First-principles data

SevenNet-l3i5 (machine-learned potential) gives cubic aluminum phosphide (biaxial ε$_{∥}$ = -1.6%, (111) plane) a strain energy of 6.230 meV atom⁻¹ and a mean in-plane stress (negative in compression) of -3.063 GPa.

PET-MAD-S 1.6 (machine-learned potential) predicts that InAl2P3 (space group P3m1) (+1% biaxial strain in the (0001) plane, other dimensions held) has a strain energy of 2.402 meV atom⁻¹ and a mean in-plane stress (negative in compression) of 1.722 GPa.

BEEF-vdW predicts that Hf$_{2}$TiN$_{2}$ (space group R$\bar{3}$m) (under +2.25% shear between [0001] and [1$\bar{1}$00]) has a strain energy of 2.491 meV atom⁻¹ and a shear stress τ of 2.567 GPa.

PBEsol predicts that KLaS2 (space group R-3m) (-1.5% uniaxial strain along [1-100]) has a strain energy of 1.346 meV atom⁻¹ and a uniaxial stress (+ tensile, − compressive) of -1.011 GPa.

MACE-MPA-0+D3(BJ) (machine-learned potential) predicts that Sb$_{4}$Se$_{4}$BrCl$_{3}$ (space group P3m1) (-3.6% [1$\bar{1}$00] uniaxial strain) has a strain energy of 3.148 meV atom⁻¹ and a uniaxial stress (+ tensile, − compressive) of -0.821 GPa.

AM05 predicts that InAlN$_{2}$ (space group I$\bar{4}$2d) (-0.5% [001] uniaxial strain) has a strain energy of 0.137 meV atom⁻¹ and a uniaxial stress (+ tensile, − compressive) of -0.594 GPa.

EAM (force field) gives Cu$_{2}$Co$_{2}$PtNi (space group P4/mmm) (biaxial ε$_{∥}$ = +0.5%, (001) plane) a strain energy of 0.212 meV atom⁻¹ and a mean in-plane stress (negative in compression) of 0.581 GPa.

r2SCAN predicts that AlB$_{2}$N$_{2}$P (space group I$\bar{4}$m2) (-1.5% [110] uniaxial strain) has a strain energy of 2.191 meV atom⁻¹ and a uniaxial stress (+ tensile, − compressive) of -4.770 GPa.

r2SCAN gives B3 beryllium selenide (under +1.12% shear between [001] and [110]) a strain energy of 0.474 meV atom⁻¹ and a shear stress τ of 0.783 GPa.

r2SCAN predicts that tetragonal rutile tin dioxide (biaxial ε$_{∥}$ = +2.4%, (110) plane) has a strain energy of 21.39 meV atom⁻¹ and a mean in-plane stress (negative in compression) of 11.60 GPa.

r2SCAN+SOC predicts that MgBe$_{5}$S$_{2}$Te$_{4}$ (space group P3m1) (-1.5% [0001] uniaxial strain) has a strain energy of 2.002 meV atom⁻¹ and a uniaxial stress (+ tensile, − compressive) of -2.004 GPa.

PET-OMat-S (machine-learned potential) predicts that Hf$_{2}$Pd$_{3}$Ag (space group P4mm) (+1% [001] uniaxial strain) has a strain energy of 0.884 meV atom⁻¹ and a uniaxial stress (+ tensile, − compressive) of 1.576 GPa.

PBEsol gives InAlSb$_{2}$ (space group P$\bar{4}$m2) (+1.6% biaxial (001) strain at constant perpendicular cell length) a strain energy of 5.300 meV atom⁻¹ and a mean in-plane stress (negative in compression) of 1.613 GPa.

PBEsol gives Ba$_{2}$NF (space group R$\bar{3}$m) (biaxial ε$_{∥}$ = +1.6%, (0001) plane) a strain energy of 3.373 meV atom⁻¹ and a mean in-plane stress (negative in compression) of 1.499 GPa.

GFN1-xTB (tight binding) predicts that Al$_{4}$PAs$_{2}$Sb (space group I$\bar{4}$2m) (+2% [100] uniaxial strain) has a strain energy of 1.465 meV atom⁻¹ and a uniaxial stress (+ tensile, − compressive) of 1.087 GPa.

PET-MAD-S 1.6 (machine-learned potential) predicts that CdZn4Se5 (space group R3m) (-0.75% biaxial strain in the (0001) plane) has a strain energy of 0.900 meV atom⁻¹ and a mean in-plane stress (negative in compression) of -0.834 GPa.

PBEsol predicts that Mg$_{2}$Zn$_{3}$O$_{5}$ (space group I4/mmm) (biaxial ε$_{∥}$ = +2%, (001) plane) has a strain energy of 5.742 meV atom⁻¹ and a mean in-plane stress (negative in compression) of 4.780 GPa.

r2SCAN+rVV10 gives CdZn$_{4}$O$_{5}$ (space group R3m) (biaxial ε$_{∥}$ = +2%, (0001) plane) a strain energy of 6.280 meV atom⁻¹ and a mean in-plane stress (negative in compression) of 3.978 GPa.

MACE-MPA-0 (machine-learned potential) predicts that In$_{3}$Al$_{2}$As$_{5}$ (space group R3m) (+1.5% [0001] uniaxial strain) has a strain energy of 1.691 meV atom⁻¹ and a uniaxial stress (+ tensile, − compressive) of 1.336 GPa.

PBEsol predicts that Al$_{2}$PAs (space group Pmc2$_{1}$) (+1.5% [100] uniaxial strain) has a strain energy of 1.659 meV atom⁻¹ and a uniaxial stress (+ tensile, − compressive) of 1.651 GPa.

MACE-MPA-0 (machine-learned potential) predicts that ZrNi$_{6}$Al (space group P4/mmm) (biaxial ε$_{∥}$ = +3%, (110) plane) has a strain energy of 21.14 meV atom⁻¹ and a mean in-plane stress (negative in compression) of 8.934 GPa.

OFR2 predicts that TeO3 (space group R-3c) (+3% uniaxial strain along [0001], other dimensions held) has a strain energy of 8.131 meV atom⁻¹ and a uniaxial stress (+ tensile, − compressive) of 7.615 GPa.

PET-OMat-S (machine-learned potential) gives In$_{2}$Al$_{2}$As$_{3}$Sb (space group R3m) (+1% [1$\bar{1}$00] uniaxial strain) a strain energy of 0.574 meV atom⁻¹ and a uniaxial stress (+ tensile, − compressive) of 0.659 GPa.

LDA predicts that LaPdGe2Si (space group I4mm) (+1% biaxial strain in the (100) plane) (remark: doubtful) has a strain energy of 1.245 meV atom⁻¹.